Computed values

## Bi2O2Te [I4/mmm], +0.8% biaxial strain in the (110) plane
r²SCAN results
remark: without LO-TO splitting
highest Γ-point phonon frequency: 397 cm⁻¹

## ScHgZnAl intermetallic [F-43m, no. 216], cell parameters taken from ScAgZnAl
HSE06 results
remark: without LO-TO splitting
highest Γ-point phonon frequency: 226 cm⁻¹

## V5Ni [Cmmm], at 3 GPa
PBEsol results
remark: without LO-TO splitting
highest Γ-point phonon frequency: 312 cm⁻¹

## MgY2F8 [C2/m], +3% uniaxial strain along [010], other dimensions held
PBEsol results
remark: without LO-TO splitting
highest Γ-point phonon frequency: 600 cm⁻¹